| crystal | symmetry | case | method | result |
|---|---|---|---|---|
| CuLaPS | P4/nmm | - | MACE-MPA-0 (machine-learned potential) | frequency of the lowest Γ-point optical mode (negative values denote imaginary frequencies) 66.03 1/cm |
| ZnCd2Cl6 | C2/m | -0.8% isotropic strain within the (010) plane | DFT (LDA) | strain energy 0.515 meV/atom; average of the two in-plane principal stresses (tension taken as positive) -0.486 GPa |